With r2SCAN+rVV10, we obtain for KMo3S3 (P63/m) (wavelength: 633, thickness: 10) a lowest plasma energy E_p over electric-field directions of 0.04 eV, a second-highest principal plasma energy divided by the highest of 0.01, a transparency bandwidth above the lowest plasmon energy of 1.18 eV, a R(633 nm) of 34 %, a localised surface plasmon Q factor (−ε_1/ε_2) for 633 nm light of 0.00 and a lightness L* of 67. With r²SCAN, we obtain for 2H-niobium disulfide a lowest plasma energy E_p over electric-field directions of 1.35 eV, a second-highest principal plasma energy divided by the highest of 1, a flat-surface solar absorptance of 70 %, a luminous transmittance in daylight (10 nm film) of 70 %, a localised surface plasmon Q factor (−ε_1/ε_2) for 633 nm light of 0.00 and a R(633 nm) of 24 %. Calculations on TbMnSi (P4/nmm) (wavelength: 633, thickness: 10) with r²SCAN yield a lowest plasma energy E_p over electric-field directions of 1.10 eV, a second-highest principal plasma energy divided by the highest of 0.82, a R(633 nm) of 50 %, a localised surface plasmon Q factor (−ε_1/ε_2) for 633 nm light of 0.00, a lightness L* of 75 and an a* (redness/greenness) of 1. Calculations on Ba3Ta4O12 (Im-3m) (wavelength: 633, thickness: 10) with GGA-PBEsol yield a lowest plasma energy E_p over electric-field directions of 3.78 eV, a second-highest principal plasma energy divided by the highest of 1, a transparency bandwidth above the lowest plasmon energy of 2.31 eV, a R(633 nm) of 1 %, a localised surface plasmon Q factor (−ε_1/ε_2) for 633 nm light of 0.00 and a lightness L* of 22. With GGA-PBEsol, we obtain for NbWB (Cmcm) (wavelength: 555, thickness: 200) a lowest plasma energy E_p over electric-field directions of 4.38 eV, a second-highest principal plasma energy divided by the highest of 0.95, a R(555 nm) of 54 %, a localised surface plasmon Q factor (−ε_1/ε_2) for 555 nm light of 0.00, a lightness L* of 79 and an a* (redness/greenness) of 0.00. Calculations on Ho3SnTe2 (C2/m) with r²SCAN yield a lowest plasma energy E_p over electric-field directions of 3.77 eV, a second-highest principal plasma energy divided by the highest of 1, a flat-surface solar absorptance of 60 %, a luminous transmittance in daylight (10 nm film) of 39 %, a localised surface plasmon Q factor (−ε_1/ε_2) for 633 nm light of 0.00 and a R(633 nm) of 37 %. With GGA-PBEsol, we obtain for BaSr8Ca4 (I4/m) (wavelength: 633, thickness: 10) a lowest plasma energy E_p over electric-field directions of 2.05 eV, a second-highest principal plasma energy divided by the highest of 0.93, a R(633 nm) of 71 %, a localised surface plasmon Q factor (−ε_1/ε_2) for 633 nm light of 1.41, a lightness L* of 85 and an a* (redness/greenness) of 0.00. Calculations on Y3Bi2Te (P-3m1) (wavelength: 1340, thickness: 10) with r2SCAN+rVV10 yield a lowest plasma energy E_p over electric-field directions of 3.34 eV, a second-highest principal plasma energy divided by the highest of 1, a R(1340 nm) of 51 %, a localised surface plasmon Q factor (−ε_1/ε_2) for 1340 nm light of 0.91, a lightness L* of 68 and an a* (redness/greenness) of -3.